the reaction Ni(tmeda)Cl2* → NiCl2* + tmeda* on Al/Ni-terminated NiAl(110) precovered with 6.1 Cl per nm² (1.64 nm² cell, tmeda: tetramethylethylenediamine) was studied in RPBE//rev-vdW-DF2 (remark: the barrier may be too high, as the path starts above the reactants' lowest state; the search may have missed a lower arrangement of the layer; the path may rise further; only an estimate, as no saddle converged; may be bound too weakly, as this method favours another spin), where its activation energy from the adsorbed reactant equals 1.37 eV.
Within PBEsol on r2SCAN geometries, Nb substituting for Cu in amorphous Cu₅₀Ta₅₀ (average over sites) (remark: the same calculation in r2SCAN missed its lab check; a learned potential made the glass; only 1 site gave a value; sites were chosen for an easy hop of the host's atom) is found to have a vacancy-mechanism activation energy referenced to Cu self-diffusion, ΔEm − Eb with Eb positive for attraction of -0.34 eV.
Within HSE06, Re on Si's site in zinc-blende SiGe (space group F-43m) (an ordered alloy, in its lowest form at each charge) (remark: not checked against measurements) is found to have a change in charged-state formation energy at EF = VBM, q = -1, hydrostatic ΔV/V = -1.5% of 24 meV, a change in charged-state formation energy at EF = VBM, q = -1, hydrostatic ΔV/V = +1.5% of -22 meV, a ΔEf at -2% biaxial strain in the (001) plane, lowest-energy defect orientation, q = -1, EF = E_VBM of -71 meV, a ΔEf at +2% biaxial strain in the (001) plane, lowest-energy defect orientation, q = -1, EF = E_VBM of -220 meV, an E_form(ε = -1%) − E_form(ε = 0), uniaxial σ ∥ [110], q = -1, EF = EV, lowest-energy orientation of -63 meV and an E_form(ε = +1%) − E_form(ε = 0), uniaxial σ ∥ [110], q = -1, EF = EV, lowest-energy orientation of -52 meV.
Within RPBE, diffusion of the Si self-interstitial along the (103)[010] symmetric tilt grain boundary in C11b MoSi2 (remark: not checked against measurements) is found to have a migration barrier in the easiest direction minus the bulk's, plus the segregation energy of -0.20 eV.
Within r2SCAN+rVV10, a surface O atom (bonded to 3 Hf, and to V of the adsorbate; 1.4 Å below the adsorbate-free surface's top heavy atom) beside the adsorbed product of the step O-H* + VO(OiPr)3 → O-VO(OiPr)2* + iPrOH on monoclinic HfO₂(1̄11) hydroxylated to 2.3 bridged and 2.3 terminal OH groups/nm² (at a coverage of 0.76/nm²) (remark: the product may have lower forms) is found to have a smallest bonded O–Hf distance of 2.17 Å, a maximum O–Hf bond length of 2.19 Å and a bond length between surface O and adsorbate V of 2.17 Å.
Within r2SCAN+rVV10, one Kr atom in amorphous LaAlO3 (at one cell's lowest site, centred 2.11 Å from the nearest atom of the undisturbed glass, closest contact Kr to O 2.89 Å) (remark: not checked against measurements; a learned potential made the glass; bonds of the glass change; counted from a lower form of the glass) is found to have a solution energy (relative to the free gas, negative if bound) of 0.85 eV and a zero-point vibrational energy (ZPVE) correction to the solution energy of 0.02 eV.
Within PBEsol, Pt migration by the interstitial mechanism in rutile GeO2 (space group P42/mnm) (path: the lowest for long-range travel along one line, charge +2) (remark: not checked against measurements) is found to have a migration barrier Em of 1.45 eV, a ΔVm (> 0 if the migration barrier rises under compression) of -0.2 Å3, a ∂Em/∂ε_biax in the (001) plane, tensile strain positive of -237 meV/% and a dE_m/dε (uniaxial stress ∥ [100], tensile ε > 0) of -59 meV/%.
Within HSE06, interstitial Mn diffusion in zinc blende boron nitride (path: the lowest for long-range travel, charge +2) (remark: a change of spin could lower the barrier; not checked against measurements) is found to have a migration barrier Em of 2.77 eV.
Si–F bond cleavage in Si(OH)₃-F by OH⁻ in aqueous solution (with 4 extra explicit water molecules and 1 M etchant, via an associative route) was studied in LC-ωPBE-D3(BJ)/SMD//B3LYP-D4 (remark: this method missed its lab check), where its ΔG of the reactant complex vs. separated reactants (25 °C) equals -19.0 kJ/mol, its Gibbs activation energy ΔG‡ of TS1 measured from the separate reactants (2 H transfers with formation of the Si-O bond, 25 °C) equals 25.2 kJ/mol, its free energy of the adduct intermediate relative to the isolated reactants at 25 °C equals -16.8 kJ/mol, its relative free energy of TS2 at 25 °C (Si-F cleavage, separated reactants taken as zero) equals -2.5 kJ/mol and its Gibbs free energy of the product complex relative to the separated reactants at 25 °C equals -38.3 kJ/mol.
Within r2SCAN with half a core hole, an O atom (neighbours Ga at 1.88 Å (which has 4 O), In at 2.27 Å (5 O), In at 2.28 Å (6 O), In at 2.30 Å (6 O)) in amorphous In-Ga oxide (In:Ga = 2:1) (defect-free, quenched sample 5, 1 eV broadening, energy scale calibrated to ZnO's measured peak) (remark: not checked against measurements; a learned potential made the glass) is found to have an O K-edge σ_abs at peak 1 of 2 of 1.10 Mb and an O K-edge absorption cross section at the 2nd of 2 peaks of 1.25 Mb.
the decomposition of adsorbed Rh(CH₂CHCH₂)(CO)₂ to adsorbed Rh(CH₂CHCH₂)(CO) and CO over the rhodium (211) surface with 7.5 preadsorbed CO per square nanometer (surface cell area 1.07 nm²) was studied in harmonic transition-state theory on r2SCAN+rVV10//rev-vdW-DF2 (remark: the same calculation in rev-vdW-DF2 missed its lab check on clean surfaces' barriers; the layer rearranges into a higher form than its reference, and a lower one may exist; the slab's lower magnetic state isn't used; may be too fast, as any rise to the separated fragments isn't counted), where its 200 °C forward rate constant, log10(k/s⁻¹) equals 8.0, its 300 °C forward rate constant, log10(k/s⁻¹) equals 8.9 and its 400 °C forward rate constant, log10(k/s⁻¹) equals 9.5.
Within r2SCAN, a Rh atom occupying a Ti lattice site (Rh(Ti)) in TiTaN₂ (space group I4₁/amd, #141) (ordered alloy) is found to have a QTAIM atomic charge q(Rh) of 0.03 e, a local magnetic moment on Rh of 0 Bohr magnetons, a relaxation volume of 6.1 Å3 and a closest Rh-N contact of 1.93 Å.